[r2SCAN with HSE06's opening] SiO₂(amorphous)/HfO₂(largely crystalline) with a layer of 75% Gd–25% Ge mixed oxide (remark: a learned potential made the glass; 4f levels left out): computed slab gap = 4.925 eV
[r2SCAN with HSE06's opening] SiO₂(amorphous)/HfO₂(largely crystalline) with a layer of 75% Gd–25% Ca mixed oxide (remark: a learned potential made the glass; 4f levels left out): computed slab gap = 4.931 eV
[r2SCAN with HSE06's opening] amorphous SiO2/largely crystalline HfO2 with an oxide layer of 50% In and 50% Ti (remark: a learned potential made the glass): computed slab gap = 4.273 eV
[r2SCAN with HSE06's opening] SiO₂(amorphous)/HfO₂(largely crystalline) with a layer of 50% Dy–50% La mixed oxide (remark: a learned potential made the glass; 4f levels left out): computed slab gap = 4.992 eV
[r2SCAN with HSE06's opening] SiO₂(amorphous)/HfO₂(largely crystalline) with a layer of 50% Eu–50% Nb mixed oxide (remark: a learned potential made the glass; 4f levels left out): computed slab gap = 4.090 eV
[r2SCAN with HSE06's opening] SiO₂(amorphous)/HfO₂(largely crystalline) with a layer of 75% Sm–25% Al mixed oxide (remark: a learned potential made the glass; 4f levels left out): computed slab gap = 4.952 eV
[r2SCAN with HSE06's opening] a-SiO₂/predominantly crystalline HfO₂ with an oxide dipole layer of In (remark: a learned potential made the glass): computed slab gap = 3.833 eV
[r2SCAN with HSE06's opening] SiO₂(amorphous)/HfO₂(largely crystalline) with a layer of 75% Ba–25% Ca mixed oxide (remark: a learned potential made the glass): computed slab gap = 4.678 eV
[r2SCAN with HSE06's opening] SiO₂(amorphous)/HfO₂(largely crystalline) with a layer of 75% Eu–25% Pr mixed oxide (remark: a learned potential made the glass; 4f levels left out): computed slab gap = 5.051 eV
[r2SCAN with HSE06's opening] SiO₂(amorphous)/HfO₂(largely crystalline) with a layer of 75% Zr–25% Sr mixed oxide (remark: a learned potential made the glass): computed slab gap = 4.990 eV
[r2SCAN with HSE06's opening] SiO₂(amorphous)/HfO₂(largely crystalline) with a layer of 75% Li–25% Y mixed oxide (remark: a learned potential made the glass): computed slab gap = 5.001 eV
[r2SCAN with HSE06's opening] a-SiO₂/mostly crystalline HfO₂ interface with a layer of Mg oxide at a coverage of 3.6×10¹⁴ cations/cm² (remark: a learned potential made the glass; this method failed its lab check): computed slab gap = 4.872 eV
[r2SCAN with HSE06's opening] amorphous SiO2/largely crystalline HfO2 with an oxide layer of 75% Sc and 25% La (remark: a learned potential made the glass): computed slab gap = 5.122 eV
[r2SCAN with HSE06's opening] amorphous SiO2/largely crystalline HfO2 with an oxide layer of 50% Bi and 50% La (remark: a learned potential made the glass): computed slab gap = 4.377 eV
[r2SCAN with HSE06's opening] amorphous SiO2/largely crystalline HfO2 with an oxide layer of 75% Pb and 25% Sr (remark: a learned potential made the glass): computed slab gap = 3.892 eV
[r2SCAN with HSE06's opening] SiO₂(amorphous)/HfO₂(largely crystalline) with a layer of 50% Dy–50% Ta mixed oxide (remark: a learned potential made the glass; 4f levels left out): computed slab gap = 4.818 eV
[r2SCAN with HSE06's opening] a-SiO₂/mostly crystalline HfO₂ interface with a layer of Ta oxide at a coverage of 10.9×10¹⁴ cations/cm² (remark: a learned potential made the glass; this method failed its lab check): computed slab gap = 4.536 eV
[r2SCAN with HSE06's opening] SiO₂(amorphous)/HfO₂(largely crystalline) with a layer of 50% In–50% Sn mixed oxide (remark: a learned potential made the glass): computed slab gap = 3.571 eV
[r2SCAN with HSE06's opening] SiO₂(amorphous)/HfO₂(largely crystalline) with a layer of 75% Mg–25% Ge mixed oxide (remark: a learned potential made the glass): computed slab gap = 4.777 eV
[r2SCAN with HSE06's opening] amorphous SiO2/largely crystalline HfO2 with an oxide layer of 75% Sn and 25% Na (remark: a learned potential made the glass): computed slab gap = 3.720 eV
[r2SCAN with HSE06's opening] SiO₂(amorphous)/HfO₂(largely crystalline) with a layer of 75% Al–25% Eu mixed oxide (remark: a learned potential made the glass; 4f levels left out): computed slab gap = 4.876 eV
[r2SCAN with HSE06's opening] SiO₂(amorphous)/HfO₂(largely crystalline) with a layer of 75% Ca–25% Li mixed oxide (remark: a learned potential made the glass): computed slab gap = 4.931 eV
[r2SCAN with HSE06's opening] SiO₂(amorphous)/HfO₂(largely crystalline) with a layer of 75% Nb–25% Sc mixed oxide (remark: a learned potential made the glass): computed slab gap = 4.148 eV
[r2SCAN with HSE06's opening] a-SiO₂/largely crystalline HfO₂ stack with a dipole layer of 50% Sn/50% W oxide, 10.9×10¹⁴ cations cm⁻² (remark: a learned potential made the glass; this method failed its lab check): computed slab gap = 3.518 eV